Task: estimate the r²SCAN result for the HfO12Pb4Ti3(100) surface in I4mm.
Answer: surface energy 0.8 J/m²

Task: estimate the r2SCAN+rVV10 result for the GeInTe2(011) surface in P21/c.
Answer: surface energy 0.3 J/m²